crystal & case & functional & remark & relative potential energy (reference: substrate at rest, projectile far from the surface) [eV] \\
\hline
half-monolayer O on Mo(110), (2×1) structure with O in threefold-coordinated hollow sites & one impact of a neutral 35 eV Ar atom, along the surface normal, aimed 0.1 Å off the outermost atom (O), line of flight 0.10 Å from O located 1.1 Å above the top and 1.65 Å from Mo at the top, substrate at 0 K, at maximum projectile force & r²SCAN+rVV10 on r²SCAN geometries & not checked against measurements; one trajectory, not a mean & 16.35 \\
bare Ge(100), with buckled dimers (p(2×2)) & one impact of a neutral 15 eV Ar atom, incident along the normal, on a line that passes 1.00 Å from Ge 1.6 Å below the top and 1.57 Å from Ge 3.0 Å below the top, slab at 0 K, at the moment of the greatest force on the projectile & RPBE on r²SCAN geometries & not checked against measurements; one trajectory, not a mean & 7.82 \\
bare (100)-oriented TiN surface & one impact of a neutral 50 eV Ar atom, impacting along the normal, in-plane distances 1.08 Å from the uppermost N and 1.12 Å from Ti 0.2 Å below the top, at 0 K, when the force on the projectile peaks & r2SCAN meta-GGA & not checked against measurements; one trajectory, not a mean & 23.13 \\
Cl-Si(100)(2×1) with one Si-Cl bond on each dimer atom & one impact of a neutral 25 eV He atom, incidence normal to the surface, impact site 0.1 Å from the uppermost Si atom, passing 0.75 Å from Cl sitting 1.9 Å above the top and 0.10 Å from Si sitting at the top, target at 0 K, taken at the strongest force on the projectile & r²SCAN+rVV10 on r²SCAN geometries & not checked against measurements; one trajectory, not a mean & 17.20 \\
pristine amorphous Al₂O₃ surface & one impact of a neutral 15 eV Ar atom, incident normally, aim point 0.1 Å from the uppermost atom, O, path passing top-level O at 0.10 Å and Al 0.5 Å below the top at 1.49 Å, slab at 0 K, at the instant the projectile feels the largest force & r2SCAN meta-GGA & not checked against measurements; one trajectory, not a mean; a learned potential made the glass & 5.46 \\
pristine amorphous InGaZnO₄ surface & one impact of a neutral 25 eV Ar atom, normal incidence, impact line 1.57 Å from a Ga atom 1.9 Å below the top and 1.76 Å from an O atom 2.2 Å below the top, slab at 0 K, at peak force on the projectile & RPBE on r²SCAN geometries & not checked against measurements; one trajectory, not a mean; a learned potential made the glass & 5.90 \\
two-dimensional MoS₂ monolayer & one impact of a neutral 25 eV N atom, 0° incidence along the surface normal, b = 1.44 Å and b = 1.89 Å for two top-layer S atoms, T_s = 0 K, when the projectile feels the largest force & RPBE on r²SCAN geometries & not checked against measurements; one trajectory, not a mean & 3.76 \\
free h-BN monolayer in vacuum & one impact of a neutral 50 eV Ar atom, incident at 30° from the normal, on a line that passes 1.01 Å from N at the top and 0.24 Å from B at the top, slab at 0 K, at the moment of the greatest force on the projectile & r²SCAN+rVV10 on r²SCAN geometries & not checked against measurements; one trajectory, not a mean & 16.71 \\
a-Si₃N₄ with F and NH after structural rearrangement & one impact of a neutral 25 eV Cl atom, normal-incidence trajectory, lateral offset 1.77 Å from H (0.7 Å above top) and 1.30 Å from N (at top), T = 0 K, evaluated when the force on the projectile is greatest & PBEsol on r²SCAN geometries & not checked against measurements; one trajectory, not a mean; a learned potential made the glass & 9.65 \\
bare monoclinic HfO2(-111) & one impact of a neutral 50 eV Ne atom, incident along the normal, on a line that passes 0.80 Å from O 1.2 Å below the top and 1.59 Å from Hf 1.2 Å below the top, slab at 0 K, at the moment of the greatest force on the projectile & PBEsol on r²SCAN geometries & not checked against measurements; one trajectory, not a mean & 16.92 \\
siloxane-terminated bare α-quartz SiO₂(0001) & one impact of a neutral 50 eV Ar atom, incident along the normal, aimed at a point 0.1 Å from the highest Si atom, on a line that passes 1.57 Å from O at the top and 1.51 Å from O 0.1 Å below the top, slab at 0 K, at the moment of the greatest force on the projectile & r2SCAN meta-GGA & not checked against measurements; one trajectory, not a mean & 29.93 \\
bare (100)-oriented MgO surface & one impact of a neutral 25 eV Ar atom, incident normally, aim point 0.1 Å from the uppermost atom, O, path passing top-level O at 0.09 Å and Mg 2.1 Å below the top at 0.10 Å, slab at 0 K, at the instant the projectile feels the largest force & PBEsol on r²SCAN geometries & not checked against measurements; one trajectory, not a mean & 8.69 \\